Calculated properties

[PET-OMat-S (machine-learned potential)] MnNi₅ (No. 189): shear modulus (Hill average) = 76.04 GPa, Young's modulus (Hill average) = 184.6 GPa, elastic constant C11 = 223.7 GPa, elastic constant C12 = 75.45 GPa, elastic constant C13 = 28.71 GPa, elastic constant C33 = 255.0 GPa
[PET-OMat-S (machine-learned potential)] AgAu3GeSb3 (Pm-3m): shear modulus (Hill average) = 12.21 GPa, Young's modulus (Hill average) = 34.75 GPa, elastic constant C11 = 135.6 GPa, elastic constant C12 = 45.52 GPa, elastic constant C44 = 2.91 GPa, highest zone-centre vibration of the computed cell = 138.6 cm⁻¹
[PET-OMat-S (machine-learned potential)] Zr₄AuGe (No. 124): shear modulus (Hill average) = 34.18 GPa, Young's modulus (Hill average) = 93.01 GPa, elastic constant C11 = 154.8 GPa, elastic constant C12 = 96.45 GPa, elastic constant C13 = 85.72 GPa, elastic constant C33 = 155.2 GPa
[MACE-MPA-0 (machine-learned potential)] In₄Ga₃N₇ (No. 119): shear modulus (Hill average) = 58.79 GPa, Young's modulus (Hill average) = 152.4 GPa, elastic constant C11 = 221.7 GPa, elastic constant C12 = 44.93 GPa, elastic constant C13 = 102.7 GPa, elastic constant C33 = 175.7 GPa
[SevenNet-l3i5 (machine-learned potential)] TaVSi (No. 189): shear modulus (Hill average) = 83.82 GPa, Young's modulus (Hill average) = 221.0 GPa, elastic constant C11 = 309.2 GPa, elastic constant C12 = 144.4 GPa, elastic constant C13 = 166.1 GPa, elastic constant C33 = 258.0 GPa
[MACE-MPA-0 (machine-learned potential)] BaSrRhO₃ (No. 12): shear modulus (Hill average) = 44.52 GPa, Young's modulus (Hill average) = 115.5 GPa, Poisson's ratio (Hill average) = 0.298, longitudinal speed of sound in a polycrystal = 4.959 km/s, transverse speed of sound in a polycrystal = 2.662 km/s, elastic Debye temperature = 347.2 K
[MACE-MPA-0+D3(BJ) (machine-learned potential)] WSeS (No. 8): shear modulus (Hill average) = 40.66 GPa, Young's modulus (Hill average) = 99.57 GPa, energy of mixing from WS2 and WSe2 in the R3m structure = 13.72 meV/atom, Poisson's ratio (Hill average) = 0.224
[SevenNet-0+D3(BJ) (machine-learned potential)] Zn12Sb5As3O24 (P1): shear modulus (Hill average) = 14.56 GPa, Young's modulus (Hill average) = 35.67 GPa, highest zone-centre vibration of the computed cell = 717.2 cm⁻¹, energy of mixing from Zn3As2O6 and Zn3Sb2O6 in the P21/c structure = 3.510 meV/atom, Poisson's ratio (Hill average) = 0.225, longitudinal speed of sound in a polycrystal = 2.910 km/s
[PET-OMat-S (machine-learned potential)] In₅SnAs₃Te (No. 1): shear modulus (Hill average) = 19.63 GPa, Young's modulus (Hill average) = 50.56 GPa, highest zone-centre vibration of the computed cell = 203.3 cm⁻¹, Poisson's ratio (Hill average) = 0.288, longitudinal speed of sound in a polycrystal = 3.525 km/s, transverse speed of sound in a polycrystal = 1.925 km/s
[PET-OMat-S (machine-learned potential)] Fe2BiSb3F16 (Cm): shear modulus (Hill average) = 15.98 GPa, Young's modulus (Hill average) = 41.17 GPa, highest zone-centre vibration of the computed cell = 517.3 cm⁻¹, energy of mixing from FeBi2F8 and FeSb2F8 in the C2/m structure = 6.930 meV/atom, Poisson's ratio (Hill average) = 0.288, longitudinal speed of sound in a polycrystal = 3.351 km/s
[LC-ωPBE] GaAl₃P₂As₂ (No. 38): shear modulus (Hill average) = 54.63 GPa, Young's modulus (Hill average) = 137.9 GPa, Poisson's ratio (Hill average) = 0.263, Vickers hardness (empirical estimate) = 8.249 GPa, longitudinal speed of sound in a polycrystal = 6.871 km/s, transverse speed of sound in a polycrystal = 3.898 km/s
[PET-OMat-S (machine-learned potential)] HfZrN₂ (No. 194): shear modulus (Hill average) = 159.1 GPa, Young's modulus (Hill average) = 389.9 GPa, elastic constant C11 = 452.4 GPa, elastic constant C12 = 136.5 GPa, elastic constant C13 = 129.0 GPa, elastic constant C33 = 436.4 GPa
[vdW-DF2] NaMg₂AlSe₄ (No. 121): shear modulus (Hill average) = 14.93 GPa, Young's modulus (Hill average) = 39.68 GPa, elastic constant C11 = 56.80 GPa, elastic constant C12 = 30.44 GPa, elastic constant C13 = 33.41 GPa, elastic constant C33 = 42.11 GPa
[MACE-MPA-0 (machine-learned potential)] Li₂IrSi₃ (No. 194): shear modulus (Hill average) = 47.90 GPa, Young's modulus (Hill average) = 122.2 GPa, elastic constant C11 = 128.0 GPa, elastic constant C12 = 57.60 GPa, elastic constant C13 = 56.05 GPa, elastic constant C33 = 250.6 GPa
[PBEsol] Sn₂Ge₁₁Si₃ (No. 6): shear modulus (Hill average) = 43.40 GPa, Young's modulus (Hill average) = 107.0 GPa, Poisson's ratio (Hill average) = 0.232, Vickers hardness (empirical estimate) = 6.554 GPa
[PBEsol] CdIn₄As₄Se (No. 160): shear modulus (Hill average) = 23.84 GPa, Young's modulus (Hill average) = 62.44 GPa, elastic constant C11 = 92.17 GPa, elastic constant C12 = 38.85 GPa, elastic constant C13 = 32.87 GPa, elastic constant C33 = 98.40 GPa